{"compound": "interfacial As dangling bond backed by two Ga and one Al, with F added, in Al2O3 on As-terminated GaAs(001)", "system": "in GaAs, 1.0 Å from the lower As-terminated GaAs(001)/Al2O3 interface (no. 2)", "method": "HSE", "remark": "one site in one model; the site was built around H, so may be tight; a lower structure may be missing; the passivant also bonds to other atoms; not checked against measurements", "binding energy of F relative to an interstitial F 8.9 Å into the GaAs, E_F at the VBM of GaAs (positive = bound) [eV]": 0.36}